crystal, space group, case, theory, remark, result
MgZrZn2, -, "(110) film, about 12 Å thick, with Ag for the outermost Mg", HSE06, -, density of states within about 0.2 eV of the Fermi level 0.461 states/eV per atom
Ta2TiSiC4, P3m1, -, PBEsol, -, density of states within about 0.2 eV of the Fermi level 0.457 states/eV per atom; shear modulus (Hill average) 74.95 GPa; Young's modulus (Hill average) 200.0 GPa; elastic constant C11 321.1 GPa; elastic constant C12 128.3 GPa; elastic constant C13 142.1 GPa
Ba2ZnIn, Fm-3m, "(110) surface, 8.7 Å film", PBEsol, -, density of states within about 0.2 eV of the Fermi level 0.916 states/eV per atom
cubic WMn2Si (110) surface, "Fm-3m, #225", 8.1 Å film, WC, -, density of states within about 0.2 eV of the Fermi level 0.950 states/eV per atom; spin polarisation near the Fermi level -25.54 %; largest spin moment on one atom 1.531 μB
tetragonal SrScHfPt2 (100) surface, "I-4m2, #119", 4.5 Å film, r2SCAN, -, density of states within about 0.2 eV of the Fermi level 1.005 states/eV per atom
Au5Zn2Ga2, -, "(001)-oriented film, about 10 Å thick (on the ordered crystal's own axes)", HSE06, doubtful, density of states within about 0.2 eV of the Fermi level 0.206 states/eV per atom
ScPd4As2, P42/mnm, "(001) surface, 10.0 Å film", PBEsol, -, density of states within about 0.2 eV of the Fermi level 0.555 states/eV per atom
orthorhombic ordered Ge2.5Si1.5C (010) surface, "Imm2, #44", 3.6 Å film, PBEsol, doubtful, density of states within about 0.2 eV of the Fermi level 0.298 states/eV per atom